Simulation summary

clean tungsten (110) versus OH-terminated amorphous SiO₂ (4.1 OH/nm²), initial uptake of (cyclopentadienyl)tris(dimethylamido)hafnium after the inhibitor 1-hexyne (100 Pa; a full layer wherever it stays), precursor pressure of 10 Pa by transition-state theory on rev-vdW-DF2//r2SCAN+rVV10 (no better than guessing on published processes) (remark: this method missed its lab check on sticking probabilities; first steps on ideal surfaces, not a film's selectivity; one patch of a glass that a learned potential made; the slab has a lower form; this approach missed its lab check on selectivity; uptake on W(110) is rough) => log10 of the uptake rate ratio of W(110) to SiO₂ at 150 °C -69.1, log10 of the uptake rate ratio of W(110) to SiO₂ at 250 °C -58.0, log10 of the uptake rate ratio of W(110) to SiO₂ at 350 °C -50.4